rhodium thermal ALD on Rh(111), metal precursor dicarbonyl(cyclopentadienyl)rhodium(I), co-reactant (CH3)2NNH2, doses: 10 Pa for 2 s then 100 Pa for 10 s, with 5 s purges | a mean-field microkinetic model on optB88-vdW//rev-vdW-DF2 (worse than guessing on published processes) (remark: this model missed its lab check; the model has no sink for the precursor's carbon, so any that stays limits growth; no growth of Rh, with solid C favoured; that may be false, as this functional puts deposition too far uphill) | net Rh growth per cycle at 200 °C: 0.00 atoms/nm² | net Rh growth per cycle at 300 °C: 0.00 atoms/nm²